Calculated properties

When a Hf dopant on a Zr site in Si$_4$TiZr (F222, no. 22) (substitution level 1/6) is calculated with GGA-PBE, the electronic DOS in a window of about ±0.4 eV centered on the Fermi energy is 0.360 states/eV per atom.